DFT results

formula, symmetry, measured, theory, remark, E_form [eV atom⁻¹]
AsB8N2P3Sb2, "C2, monoclinic", -, SevenNet-0 (machine-learned potential), -, 0.0
AuCd-type NbPt, -, -, vdW-DF-cx, doubtful: it includes the strain energy of another functional's geometry, -0.7
CsFeF6, R-3, -, vdW-DF-cx, doubtful: it includes the strain energy of another functional's geometry, -2.4
Ge2W, "P6_222, hexagonal", -, MS1, -, 0.1
CuIr3Ni2, "P3m1, trigonal", -, GGA-PBEsol, -, 0.1
Ag2Si2Y, "I4/mmm, tetragonal", -, LDA, doubtful: it includes the strain energy of another functional's geometry, -0.5
F6Na2Th, "Immm, orthorhombic", -, r²SCAN-L, -, -3.7
AlCs2H5, "P4/mmm, tetragonal", -, GGA-PBEsol, -, -0.3
Ba2Au5Sb2As, P-4m2, -, rSCAN, doubtful: it includes the strain energy of another functional's geometry, -0.5
Al2Co6Ga3In, "Cm, monoclinic", -, r²SCAN, -, -0.2
Cu2O, "P4_2/mnm, tetragonal", "Cu2O (cuprite, Pn-3m): formation enthalpy -168.6 kJ/mol, or -0.5825 eV/atom (298 K)", HSE, doubtful: it includes the strain energy of another functional's geometry, -0.3
Au4Si, "I4/m, tetragonal", -, PET-OMAD-S (machine-learned potential), -, 0.1
Li2ReI6, P-31m, -, r²SCAN, not the ground state; doubtful: it includes the strain energy of another functional's geometry, -0.8
Y2NiZn, P21/m, -, GGA-PBEsol, -, -0.4
AlB2N2P, "Imm2, orthorhombic", -, MS2, doubtful: it includes the strain energy of another functional's geometry, -0.6
BeHg3SeTe3, "Amm2, orthorhombic", -, MACE-MPA-0+D3(BJ) (machine-learned potential), -, -0.1
ordered Sr2Au2As0.5P0.5Bi, "P3m1, trigonal", -, GGA-PBEsol, -, -0.8
Ag2As4Mg2Sr3, "P-3m1, trigonal", -, PET-OMat-S+D3(BJ) (machine-learned potential), -, -0.9
MoTe6W2, "C2/m, monoclinic", -, vdW-DF2, -, 0.1
Ba2N2Ni, "I4/mmm, tetragonal", -, r²SCAN, doubtful, -0.6
ordered Cs0.5Rb0.5Te0.5Se0.5, "P3m1, trigonal", -, PET-OMat-S (machine-learned potential), -, -0.9
LaTiP2, R-3m, -, r²SCAN, -, -1.4
Fe4LiSb4U, "Cmmm, orthorhombic", -, GGA-PBEsol, -, 0.0
ordered Lu4FeIn0.5Ga2.5, "I4/mmm, tetragonal", -, HSE, doubtful: it includes the strain energy of another functional's geometry, -0.3
AgAsCa, "P-6m2, hexagonal", -, HSE, -, -0.8
C8CrNbSi2Ti4, "Pm, monoclinic", -, r²SCAN+rVV10, doubtful: it includes the strain energy of another functional's geometry, -0.1
Na4P2Zn, "R-3m, rhombohedral", -, HSE, -, -0.4
CrHf2N4Nb, "I-4m2, tetragonal", -, GGA-PBEsol, -, -1.4
Ir10VW, "Imm2, orthorhombic", -, PET-OMat-S (machine-learned potential), -, -0.2
ScLu2TaO7, Cmcm, -, MACE-MPA-0 (machine-learned potential), -, -3.5
Nb4Ta5, "Fmmm, orthorhombic", -, r²SCAN+SOC, doubtful: it includes the strain energy of another functional's geometry, 0.0
Ag3Au2Ca2, "C2/m, monoclinic", -, GGA-PBEsol, -, -0.4